Simulation summary

Fe9Co6B2 in I41/amd | r2SCAN | D_calc: 8.00 g/cm3 | E_hull (compound itself excluded from the hull): 10 meV/atom | E_coh per atom: 5.09 eV atom⁻¹ | density of states at the Fermi level: 0.35 per eV per atom
PtRu on ZrO2 | r2SCAN (remark: a learned potential made the glass; this method failed a lab check: effective work function on HfO₂) | gate electrode EWF: 4.76 eV
orthorhombic perovskite NaMgF3 (101)/orthorhombic Y3TaO7 (010) junction | r²SCAN+rVV10 | ideal work of separation: 0.949 J/m^2 | shortest interfacial contact distance: 2.17 Å | dipole-induced potential shift at the interface: -0.581 eV
P3221 SiO2(10-10) on C2/c BiVO4(010) | r²SCAN+rVV10 with HSE06 band edges | valence band offset (film relative to the substrate): -1.48 eV | conduction band offset (film relative to the substrate): 3.24 eV
D023 zirconium trialuminide | the RPA on formation and cohesion (on r²SCAN's orbitals) | RPA atomization energy per atom: 4.42 eV atom⁻¹
cubic Ar (111)/rhombohedral MgPdF6 (0001) junction | r²SCAN+rVV10 | ideal work of separation: 0.165 J/m^2 | shortest interfacial contact distance: 3.18 Å | dipole-induced potential shift at the interface: -0.101 eV
cubic SrTiO3 (100)/orthorhombic CaZrO3 (010) | r²SCAN+rVV10 with HSE06 band edges | valence band offset (film relative to the substrate): 0.520 eV | conduction band offset (film relative to the substrate): -1.78 eV
P4/mmm CoPt(001) on R-3m Ca2AsI(10-11) | r²SCAN+rVV10 (remark: this method failed a lab check: work of separation) | ideal work of separation: 1.25 J/m^2
Ga0.6875In0.3125As–In0.4375Ga0.5625As0.75Sb0.25 heterointerface on a (001) In0.375Al0.625As substrate | HSE06 + spin-orbit coupling | conduction band offset (second layer relative to the first layer): 0.0835 eV | valence band offset (first layer relative to the second layer): -0.350 eV | calculated Eg(first layer): 0.719 eV | calculated Eg(second layer): 0.453 eV
P42/mnm V8N(100) on R3m GeTe(11-20) | r²SCAN+rVV10 | shortest interfacial contact distance: 2.47 Å | dipole-induced potential shift at the interface: 0.249 eV
Ge0.84375Si0.15625–Si heterointerface on a (001) Si0.25Ge0.75 substrate | HSE06 + spin-orbit coupling | conduction band offset (second layer relative to the first layer): -0.762 eV | valence band offset (first layer relative to the second layer): 0.490 eV | calculated Eg(first layer): 0.899 eV | calculated Eg(second layer): 0.627 eV
hexagonal Ru (0001)/cubic V3Sb (111) junction | r²SCAN+rVV10 | ideal work of separation: 5.03 J/m^2 | shortest interfacial contact distance: 2.37 Å | contact potential difference Φ(film) − Φ(substrate): 1.31 eV